Computed values

HSE run on WMo₂Cr (space group No. 216) finished: calculated band gap = 0.00 eV
SevenNet-0 (machine-learned potential) run on RuTlF₆ (space group No. 166) finished: elastic constant C44 = 4.47 GPa, Poisson's ratio ν_H in the Hill approximation = 0.342, v_L (polycrystal) = 2.289 km s⁻¹, transverse sound velocity v_t of the polycrystalline aggregate = 1.122 km s⁻¹, elastic Debye temperature θ_D = 146.4 K
BEEF-vdW run on RuNiCu₂Al₄ (space group No. 38), Zn substituting for Al (ZnAl) (site 1 of 2), 1 in 16 (remark: doubtful: it includes the strain energy of another functional's geometry) finished: substitution energy = 0.64 eV
r²SCAN+rVV10+SOC run on Sc3AsTe2 (space group C2/c), neutral Sc vacancy (site 1 of 2), 36-atom cell, from the pure elements (remark: doubtful: it includes the strain energy of another functional's geometry) finished: ΔE_f = 1.28 eV
HSE run on AgHg2BSe4 (space group I-4), (100) surface, 8.6 Å film (remark: doubtful: it includes the strain energy of another functional's geometry) finished: surface energy per unit area = 0.26 J/m²
HSE run on SrN6 (space group Fddd), (010) surface, 14.4 Å film finished: conduction band minimum below the vacuum level = 1.63 eV
HSE run on ordered GeS₀.₅Se₀.₅ (space group No. 156), neutral Se vacancy (VSe) (site 3 of 3), 48-atom cell, from the pure elements (remark: doubtful: it includes the strain energy of another functional's geometry) finished: ΔE_f = 1.98 eV
r²SCAN+rVV10 run on Te₂As₂S (space group No. 166), 2D slab, 3 layers finished: ionization potential = 4.88 eV
MACE-MPA-0 (machine-learned potential) run on La₉CoNi₂Bi₃ (space group No. 164) (remark: doubtful: the cell and its end members may not have kept one structure) finished: mixing energy relative to La₃CoBi and La₃NiBi in the Pm3̄m structure = -2.655 meV per atom
AM05 run on Ta₃MoC₂ (space group No. 156), neutral Ta vacancy (VTa) (site 1 of 3), 24-atom cell, from the pure elements (remark: doubtful: it includes the strain energy of another functional's geometry) finished: ΔE_f = 5.39 eV
r²SCAN run on CsKCdSn (space group No. 38), neutral Sn vacancy (VSn) (site 1 of 2), 32-atom cell, from the pure elements (remark: doubtful) finished: ΔE_f = 1.61 eV
AM05 run on Hf4Zr2S3 (space group P-1) (remark: doubtful: it includes the strain energy of another functional's geometry) finished: mixing energy relative to Zr₂S and Hf₂S in the P3̄m1 structure = 2.500 meV per atom